formula	symmetry	case	method	remark	result
ruthenium aluminide (RuAl)	#221	unsupported (110) film with a thickness of 0.63 nm, made, 3 atomic planes, ordered array of 7.9 H adatoms per nm² on the upper surface	PBEsol on rescaled r2SCAN geometries	functionals differ widely on its moments	density of states at the Fermi level (per atom of the conductor) 0.927 states/(eV atom)
gold (Au)	#225	freestanding 0.99-nm-diameter nanowire oriented along the [111] direction, 31-atom repeat unit	RPBE on rescaled r2SCAN geometries	-	density of states at the Fermi level 0.442 states/(eV atom)